Simulation summary

## Mo3NbS4Se4 in P-6m2, hexagonal, neutral S_Se (next to 3 Mo), 36-atom supercell, referenced to the pure elements
HSE06+D3(BJ) results
remark: doubtful: it includes the strain energy of another functional's geometry
defect formation energy: -0.4 eV

## BaVAs2O8 in C2/m, (100) surface, 12.3 Å film
DFT (PBEsol) results
DOS within ~0.2 eV of E_F: 0.153 states/eV per atom
spin polarization P close to the Fermi level: -89.32 %
largest atomic spin magnetic moment: 0.157 μ_B

## Ti-Co-Bi compound Ti4CoBi2 in C2/c, monoclinic, neutral V_Bi, 28-atom supercell
HSE06 hybrid DFT results
DOS within ~0.4 eV of E_F: 0.675 states/eV per atom

## Hf2N2O in C2/m, monoclinic, C_N (next to 4 Hf and 1 N), dopant: C, 8.33%
mBJ results
total spin magnetic moment of the cell: 1 μ_B
largest atomic spin magnetic moment: 0.300 μ_B